Simulation summary

Zr4AuInN2 (space group P-6m2) / DFT-r2SCAN / phonon-limited resistivity at 300 K 40.8 μΩ cm
Hf3TaCN3 (space group Pmm2, No. 25) / DFT-PBEsol / phonon-limited resistivity at 300 K 21.5 μΩ cm
Mg2NbPd3 (space group P4/mmm, No. 123) / DFT-PBEsol / phonon-limited resistivity at 300 K 14.3 μΩ cm
Pt3Cd (space group P4/mmm, No. 123), keeping the Pt3Au lattice / DFT-PBEsol / phonon-limited resistivity at 300 K 12.6 μΩ cm